Simulation summary

PBEsol predicts that AlGaN<sub>2</sub> (Cm) (+2% biaxial strain in the (100) plane) has a total energy per atom referenced to zero strain of 9.672 meV atom⁻¹ and a mean in-plane normal stress in the tension-positive convention of 7.072 GPa.